First-principles data

r²SCAN gives tetragonal Cr$_{4}$Mn$_{5}$ (I4/mmm, tetragonal) a magnetization M of 0.00 Bohr magnetons per atom.
r²SCAN gives tetragonal V$_{2}$Ni$_{9}$Si (P4/mmm, tetragonal) a magnetization M of 0.00 Bohr magnetons per atom.